{"compound": "trigonal In3AsSb2", "space_group": "P3m1", "system": "neutral In-on-As antisite defect (In_As), 24-atom supercell, elemental reference states", "method": "SevenNet-0 (machine-learned potential)", "ΔE_f [eV]": 0.98}
{"compound": "hexagonal MoTiLa2N4", "space_group": "P-6m2", "system": "neutral vacant Mo site (Va_Mo), 32-atom supercell, elemental reference states", "method": "SevenNet-0 (machine-learned potential)", "ΔE_f [eV]": 1.96}
{"compound": "tetragonal ZrHfSi2O8", "space_group": "I-4m2", "system": "neutral Li interstitial defect (Li_i), 36-atom supercell, elemental reference states", "method": "WC", "remark": "doubtful: it includes the strain energy of another functional's geometry", "ΔE_f [eV]": 1.38}
{"compound": "trigonal MoTaS2Se2", "space_group": "P3m1", "system": "neutral vacant S site (Va_S) (next to 3 Mo), 24-atom supercell, elemental reference states", "method": "PBE+D3(BJ)", "ΔE_f [eV]": 3.65}
{"compound": "InAuSe2", "system": "neutral Au-on-Se antisite defect (Au_Se) (4-fold site) in a sheet, 36-atom supercell, elemental reference states", "method": "PBEsol", "remark": "doubtful: it includes the strain energy of another functional's geometry", "ΔE_f [eV]": 2.70}
{"compound": "trigonal Hg8S3Se3Te2", "space_group": "P3m1", "system": "neutral Se-on-S antisite defect (Se_S) (site 1 of 3), 48-atom supercell, elemental reference states", "method": "LDA", "ΔE_f [eV]": 0.06}
{"compound": "trigonal In4TeSe2S", "space_group": "P3m1", "system": "neutral Se-on-S antisite defect (Se_S) (site 1 of 2), 48-atom supercell, elemental reference states", "method": "PBE", "remark": "doubtful: it includes the strain energy of another functional's geometry", "ΔE_f [eV]": -0.01}
{"compound": "hexagonal AlW2N", "space_group": "P6_3/mmc", "system": "neutral vacant W site (Va_W), 32-atom supercell, elemental reference states", "method": "SevenNet-l3i5 (machine-learned potential)", "ΔE_f [eV]": -0.59}
{"compound": "trigonal GeSi4C", "space_group": "P3m1", "system": "neutral Si-on-C antisite defect (Si_C), 24-atom supercell, elemental reference states", "method": "r2SCAN", "remark": "doubtful: it includes the strain energy of another functional's geometry", "ΔE_f [eV]": -1.42}
{"compound": "WTaS4", "system": "neutral vacant W site (Va_W) in a sheet, 36-atom supercell, elemental reference states", "method": "LDA", "ΔE_f [eV]": 6.20}
{"compound": "orthorhombic AlInSc3N5", "space_group": "Imm2", "system": "neutral vacant Sc site (Va_Sc) (site 1 of 3), 30-atom supercell, elemental reference states", "method": "MACE-MPA-0+D3(BJ) (machine-learned potential)", "ΔE_f [eV]": 7.75}
{"compound": "rhombohedral AlGa2InS6", "space_group": "R3", "system": "neutral In-on-Ga antisite defect (In_Ga) (site 1 of 2), 30-atom supercell, elemental reference states", "method": "MACE-MPA-0 (machine-learned potential)", "ΔE_f [eV]": 0.04}